When PuHI2 (R3m) is calculated with r2SCAN+rVV10, the net magnetization is 0.0 μ_B/atom.

We ran DFT (r2SCAN) on Ti6PtGa (Pm-3) and found that its net magnetization is 0.1 μ_B/atom.

We ran r2SCAN+U on Fe3O2F4 (C2) and found that its net magnetization is 0.1 μ_B/atom.

When monoclinic UY₂Rb₃S₆ (No. 12) is calculated with r2SCAN+rVV10, the net magnetization is 0.2 μ_B/atom.

We ran r2SCAN+U on cubic MnCaO₂ (No. 227) and found that its net magnetization is 0.0 μ_B/atom.

We ran DFT (r2SCAN) on Sc2CoB6 (Pbam) and found that its net magnetization is 0.1 μ_B/atom.

When rhombohedral InNi₅Sr (No. 166) is calculated with DFT (r2SCAN), the net magnetization is 0.0 μ_B/atom.

When monoclinic MnCd₂PbCl₈ (No. 10) is calculated with r2SCAN+U+rVV10, the net magnetization is 0.0 μ_B/atom.